formula, space group, theory, remark, hole mass (harmonic mean over directions) [m_e]
ordered Cs2Sr0.5Ca0.5MgBi2, P1, GGA-PBEsol, doubtful, 1.870